## Mg7Li (P-6m2), +1% biaxial strain in the (0001) plane, other dimensions held
CHGNet 0.3.0 (machine-learned potential) results
remark: without LO-TO splitting
highest optical phonon frequency at Γ: 215 1/cm

## MgSnN2 (P3m1)
PBE+D3(BJ) results
volume per atom: 14.0 Å3/atom

## CoAgCu2Al6 (P3m1), -0.8% uniaxial strain along [0001]
DFT (PBEsol) results
volume per atom: 14.8 Å3/atom

## Cu2Ru4Ta3Ti3 (P-3m1), -2.4% biaxial strain in the (0001) plane
r2SCAN meta-GGA results
direction-averaged in-plane stress σ_ip (positive for tension): -9.134 GPa

## In3P2As (Cm), Cm order with 50% unlike pairs
GW (G0W0 from PBE) results
calculated bandgap: 0.77 eV

## YScGa2O6 (R3)
DFT (PBEsol) results
ρ_calc: 5.458 g/cm^3
average nearest-neighbor distance: 2.011 Å
lattice parameter a: 5.268 Å
cell length c: 14.02 Å
mean bond length between the Ga site and its 6 nearest neighbours: 2.035 Å

## GeBi2Sb2Te7 (P-3m1)
r2SCAN meta-GGA results
remark: doubtful: it includes the strain energy of another functional's geometry
enthalpy of formation: -0.16 eV atom⁻¹

## Sn3PbGe4Si4 (Cm), +0.5% uniaxial strain along [010]
r2SCAN meta-GGA results
remark: doubtful: the gap is so narrow that the bands may be crossed or inverted
calculated minimum vertical band gap: 0.077 eV